Calculated properties

α-cristobalite SiO$_{2}$(101) surface with 4.9 single silanol groups per nm², band of the O-H stretch of OH bonded to Si (3 modes per cell) at the reacting site before the step O-H* + HfBr4 → O-HfBr3* + HBr, 1.6 nm² cell by r2SCAN+rVV10 -> average interatomic distance in the bonds that stretch 0.964 Å, bond-parallel Cartesian force constant k$_{∥}$ between the two bonded atoms 48.9 eV/Å²
Pt(111)/w-Al$_{0.67}$Sc$_{0.33}$N(0001)/Pt(111) capacitor in short circuit, 8 cation planes thick, ordered alloy with zigzag chains of the rarer cation, fcc Pt strained to fit the film, abrupt single-domain model, with 1/3 N added for each outermost cation at its top interface, polarized toward the top interface by RPBE on r2SCAN+rVV10 geometries (remark: not checked against measurements) -> n-type Schottky barrier shift at the top interface with respect to the stoichiometric case -0.04 eV
pristine Ru(0001) compared to a-SiO$_{2}$ with a surface OH density of 4.1 per nm², initial uptake of tricarbonyl(trimethylenemethane)ruthenium after the inhibitor thiophene (100 Pa; a layer with a one-molecule gap in each cell wherever it stays), precursor at 10 Pa by transition-state theory on rev-vdW-DF2//r2SCAN+rVV10 (no better than guessing on published processes) (remark: this method missed its lab check on sticking probabilities; first steps on ideal surfaces, not a film's selectivity; one patch of a glass that a learned potential made; the reference surface relaxed to a lower form; the slab has a lower form; this approach missed its lab check on selectivity; uptake on Ru(0001) is rough) -> log10 of the ratio of the uptake rate on Ru(0001) to that on SiO$_{2}$ at 150 °C 7.1
OH-terminated amorphous InGaZnO$_{4}$ (6.9 OH/nm²), reaction O-H* + O-W(NtBu)2(NMe2)* → (O)2W(NtBu)2* + HNMe2 (later ligand exchange; following O-H* + W(NtBu)2(NMe2)2 → O-W(NtBu)2(NMe2)* + HNMe2; the grafted W is bonded to one O and one OH of the surface), 1.16 nm² cell by rev-vdW-DF2//r2SCAN+rVV10 (remark: r2SCAN+rVV10 missed its lab check on barriers; one patch of a glass that a learned potential made) -> reaction barrier 0.95 eV, E$_{a}$,rev (from adsorbed products) 0.42 eV